Computed values

[r²SCAN+rVV10] initially bare Au(100), after adsorbing 3.0 S per nm², 1.34 nm² cell (remark: this method missed its lab check on level shifts): work function = 5.31 eV, change in work function from the unmodified surface = 0.19 eV
[r²SCAN+rVV10//rev-vdW-DF2] splitting of adsorbed Rh(acac)(CO)2 into Rh(CH3C(O)CHC(CH2)O)(CO)2* and H* on Rh(211) with a preadsorbed O density of 7.9 per nm², 1.78 nm² cell, acac: acetylacetonate (remark: the same calculation in rev-vdW-DF2 missed its lab check on clean surfaces' barriers; the layer rearranges into a higher form than its reference, and a lower one may exist; the slab's lower magnetic state isn't used; it binds differently on the clean surface): energy of the transition state less that on the clean surface, both relative to the gas = 3.18 eV
[r2SCAN] non-crystalline In–Ga–Zn oxide with [In]:[Ga]:[Zn] = 3:2:1, In atom (bonded to 5 O and 1 H; to 6 O without the defect; 2.19 Å from the defect) at an O vacancy holding one H (charge -1; as H on metal; the missing O was bonded to 2 In and 1 Ga; nearest metals Ga at 1.9 Å, In at 2.3 Å, In at 2.3 Å, In at 3.3 Å and In at 3.5 Å) (remark: such values missed their lab check, which had only other elements; a learned potential made the glass; it may ionize in a larger cell; metals trap two of the electrons, and in HSE06 such forms are almost never as stable as charge +1): quadrupole coupling C_Q of ¹¹⁵In = 169 MHz, field-gradient asymmetry η = 0.73
[PBEsol] AlCo in Pm-3m, in shear on (110) along [001], other stresses relaxed (remark: the same calculation in r2SCAN missed its lab check): ideal shear strength (first peak of the true stress) = 22.8 GPa
[DD-PBE0 on HSE06 geometries] GaInO4Zn in P2/m, N_O–N_O center, Ga and Zn ordered in rows, charge -1, spin 1/2, on the O site with 2 Ga and 2 Zn at a mean 2.03 Å and the O site with 2 Ga and 2 Zn at a mean 2.03 Å, about C1 symmetry, nucleus: N with 2 Ga at 1.91 to 1.94 Å and 1 Zn at 1.98 Å, part of the defect and with the most spin: isotropic ¹⁴N hyperfine coupling a = 30.4 MHz, axial ¹⁴N hyperfine coupling b (A∥ = a + 2b) = 38.9 MHz, quadrupole coupling eQVzz/h of ¹⁴N = 4.57 MHz, net spin on the atom (in its Voronoi cell) = 0.841 electrons
[r²SCAN with semicore states] amorphous In-Ga-O with In:Ga = 1:1, O atom (bonded to 2 In and 1 Ga at 1.83 to 2.16 Å), defect-free, quenched sample 7 (remark: such values missed their lab check; a learned potential made the glass): quadrupole coupling C_Q of ¹⁷O = 6.14 MHz
[TASK on r²SCAN+rVV10 geometries] HfS2 (P-3m1) with Br on 1.04% of the S sites (3.1×10²⁰ cm⁻³), bulk layered crystal, periodic array of neutral dopants, at the undoped r2SCAN+rVV10 lattice, no spin-orbit coupling (remark: not checked against measurements): Fermi level above the conduction band edge (undoped host with as many electrons in rigid bands) = 0.074 eV, density of states at the Fermi level (undoped host with as many electrons in rigid bands) = 6.8e+21 per eV per cm³
[rev-vdW-DF2] adsorbed SiH3SiH2 on the silicon-terminated (110) surface of Mo3Si already bearing 3.7 N(CH3)2 per square nanometer, 1.35 nm² cell (remark: this method missed its lab check on clean surfaces; the layer rearranges into a higher form than its reference, and a lower one may exist; an adsorbate has partly split; the search may have missed a lower arrangement of the layer): formation energy (against SiH4(g) and H2(g)) = -1.51 eV, change in adsorption energy from the clean surface (positive if weaker) = 0.42 eV
[HSE06 ΔSCF on r²SCAN+rVV10 geometries] hydroxylated α-quartz SiO2(0001) (9.7 geminal OH/nm²), Si atom (in Cl5Si2; bonded to 2 Cl and Si, and to O of the surface) of the adsorbed product of the step O-H* + Si2Cl6 → O-Si(SiCl3)Cl2* + HCl (SiCl3 = trichlorosilyl), coverage 0.70 per nm² (remark: not checked against measurements; the product may have lower forms): core-level Si 2p3/2 binding-energy shift (relative to Si bonded to 3 Cl and Si in gaseous Si2Cl6) = -0.61 eV
[HSE06] interstitial Si near the interface of SiO2 on Si(001) (model 3), 4.2 Å into the amorphous SiO2 from interface 1, bonded to 4 O at charge +2, bonded to 3 O + 1 Si at charge 0 (remark: one site in one model; the defect moves or rebonds away from this site; this method missed its lab check; includes rebonding): vertical level above valence band of Si (charge +1 to 0) = 1.27 eV, relaxation energy after the vertical transition (charge +1 to 0) = 1.19 eV, mass-weighted displacement ΔQ between the charge states (+1/0) = 10.8 amu^½ Å
[one-shot HSE06 on r²SCAN+rVV10 orbitals and geometries] free-standing ZnO(110) film, zinc blende (F-43m), 10 cation layers, indexed on a 4.5 × 4.5 × 4.5 Å cell, 2×2 cell, with 3 HF taken up on each face per 58 Å² cell (remark: not checked against measurements; sensitive to the arrangement of H): change in ionisation energy from the bare film (from the bulk band edge, mean of both faces) = 0.29 eV
[r²SCAN+rVV10] β-phase Si3N4 (0001) surface with areal densities of 6.0 NH2/nm² and 6.0 NH/nm², gain peak (mostly the N-H stretch of hydrogen-bonded NH bonded to two Si; the higher in wavenumber of 2 such) in the infrared difference spectrum (after less before, reacting groups only, field normal to the surface, 20 cm-1 line width) of the step N-H* + SiHCl3 → N-SiHCl2* + HCl, 1.5 nm² cell (remark: not checked against measurements; the product may have lower forms): infrared intensity gained (per cell, as that of one line of the same height) = 19 km/mol
[HISS] H-occupied O vacancy in amorphous Ga-Zn oxide with Ga:Zn = 5:1, Fermi level at the conduction band minimum, against ½O2 and ½H2 (remark: a learned potential made the glass; not checked against measurements; at some sites another trap is over 1 eV lower): standard deviation over sites of the formation energy (charge -1) = 0.44 eV
[ωB97M-V//r²SCAN+rVV10] LaCl3(10-10) surface, reaction La* + 3 Cl* + 3 iPrOH(g) → La vacancy + La(OiPr)3(g) + 3 HCl(g) at a top La atom (originally bonded to 8 Cl), 1.96 nm² cell (remark: r2SCAN+rVV10 missed its lab check on which materials etch): overall reaction energy per atom removed = 7.21 eV
[PBEsol ΔSCF on r²SCAN+rVV10 geometries] amorphous HfO2 surface at a coverage of 6.7 OH per nm², surface Hf atom (bonded to 6 O, and to N of the adsorbate; 3.2 Å below the adsorbate-free surface's top heavy atom) beside intact adsorbed tBuNH2, coverage 0.84 per nm² (remark: its lab check passed, but had no case like this; one small patch, and a learned potential made the glass; its calibration, in a metal, may not carry over; less sure for a transition metal in a compound): core-level Hf 4f7/2 binding energy (from the vacuum level of the adsorbate-free surface, calibrated to one measured line) = 20.37 eV
[r2SCAN] non-crystalline In–Ga–Zn oxide with [In]:[Ga]:[Zn] = 1:3:6, O atom (bonded to 1 Ga and 3 Zn; 3.19 Å from the defect) at an O vacancy holding one H (charge +1; as H on metal; the missing O was bonded to 1 In, 1 Ga and 2 Zn; nearest metals Zn at 1.9 Å, Zn at 2.0 Å, Ga at 2.4 Å, In at 2.4 Å and Zn at 2.9 Å) (remark: not checked against measurements; a learned potential made the glass; without the cell's charged background, about 0.2 eV higher per unit of positive charge; with the core hole its sign may differ): initial-state O 1s binding-energy shift (relative to its element's mean in the defect-free film) = 0.61 eV, initial-state O 1s binding-energy shift (relative to the same atom without the defect) = 0.30 eV